Computed values

(01-12) GaF3 at the fivefold site, ligand transfer F* + SiCl(CH3)3 → Cl* + SiF(CH3)3, which hands Cl to a top Ga atom (originally bonded to 5 F), 2.01 nm² surface cell by r2SCAN+rVV10 (remark: the ligand ends on another atom) → Cl-Ga distance in the product between the atoms that were meant to bond 3.88 Å